Calculated properties

| Compound | Space group | System | Functional | Remark | Surface energy [J/m2] | lab value |
|---|---|---|---|---|---|---|
| In2 Sr1 | P6₃/mmc, hexagonal | (20-23) facet | r²SCAN+rVV10 | - | 0.91 | - |
| Co5 Ga2 Mn1 | I4/mmm, tetragonal | (101) facet | r2SCAN | - | 2.05 | - |
| Ge1 Pd4 Sb1 | Pnma, orthorhombic | (110) facet | r2SCAN | - | 1.03 | - |
| As2 Ba1 O8 Zr1 | C2/m, monoclinic | (001) facet | r²SCAN+rVV10 | - | 0.81 | - |
| Au6 Cu2 Ga1 | P4₂/mnm, tetragonal | (201) facet | r2SCAN | perhaps lowered by a distortion | 0.94 | - |
| bcc chromium metal | - | (411) facet | r2SCAN | - | 2.75 | Cr (Im-3m): mean surface energy 2.3 J/m² (solid-vapor, at the melting point) |
| MgGeTeO6 | P312 | (0001) surface | r2SCAN | may be polar | 2.26 | - |
| 27R-silicon carbide | R3m, rhombohedral | (0001) facet | r2SCAN | may be polar | 4.29 | SiC (hexagonal, P63mc): mean surface energy 3 J/m² |
| Ca3 Pd4 Si4 | Immm, orthorhombic | (010) facet | r2SCAN | - | 1.18 | - |
| Ru3 Ta1 | P6₃/mmc, hexagonal | (30-31) facet | r2SCAN | - | 2.75 | - |
| Nb3 Ni1 S6 | P6₃22, hexagonal | (0001) facet | r2SCAN | - | 0.55 | - |
| Na16 P1 Rb8 Sb7 Se32 | I-42m, tetragonal | (101) facet | r2SCAN | may be polar | 0.36 | - |
| In2 Sn1 Te1 | P4/nmm, tetragonal | (110) facet | r2SCAN | perhaps lowered by a distortion | 0.20 | - |
| B2 N4 Nd3 | Immm, orthorhombic | (100) facet | PBEsol | - | 1.51 | - |
| Cr1 Re1 V2 | Fm-3m, cubic | (110) facet | r2SCAN | - | 3.11 | - |
| Sb3O4F | P2/c | (101) surface | r²SCAN+rVV10 | - | 0.44 | - |